Calculated properties

42 nm thick Si layer doped with 5×10²⁰ cm⁻³ P on a substrate with 1×10¹⁷ cm⁻³ In after annealing for 0.0018 s at 1250 °C with the interstitial concentration multiplied by 0.6 by VASP (r²SCAN) with the Fermi model → distance the dopant is driven in 8.78 nm, sheet resistance Rs 116 Ω/sq, junction steepness 0.724 nm/decade, surface concentration of electrically active dopant 31.4 10¹⁹ cm⁻³